{"compound": "SiB2C4SOClF27(01-1)", "space_group": "P1", "method": "r2SCAN+D4", "surface energy [J/m2]": 0.06}
{"compound": "Pb4Bi3(3-1-21)", "space_group": "R-3", "method": "r2SCAN+rVV10", "surface energy [J/m2]": 0.46}
{"compound": "W3Tc(211)", "space_group": "Fm-3m", "method": "r²SCAN", "surface energy [J/m2]": 3.36}
{"compound": "BaMgMo3O8(0001)", "space_group": "P63mc", "method": "r²SCAN", "remark": "may be polar", "surface energy [J/m2]": 0.71}
{"compound": "cubic Laves phase YCo2(111)", "space_group": "Fd-3m", "method": "r²SCAN", "surface energy [J/m2]": 1.37}
{"compound": "Ge3P5", "space_group": "C2/m", "system": "(20-3) surface", "method": "r²SCAN", "remark": "may be polar", "surface energy [J/m2]": 0.43}
{"compound": "Au3SbS3(21-31)", "space_group": "R3c", "method": "r²SCAN", "remark": "may be polar", "surface energy [J/m2]": 0.42}
{"compound": "Rb6ZnTl6Ge6(10-11)", "space_group": "R-3", "method": "GGA-PBEsol", "remark": "perhaps lowered by a distortion", "surface energy [J/m2]": 0.18}